DFT results

tetragonal AlInSc6N8 (P-42m), neutral vacancy on the Sc sublattice (V_Sc) (site 3 of 3), 32 atoms per supercell, pure elements as reference; HSE06 (remark: doubtful: it includes the strain energy of another functional's geometry); formation energy 11.71 eV
trigonal W2SSe2Te (P3m1), neutral Se on the W site (Se_W) (next to 3 S and 3 Se), 24 atoms per supercell, pure elements as reference; rev-vdW-DF2; formation energy 4.69 eV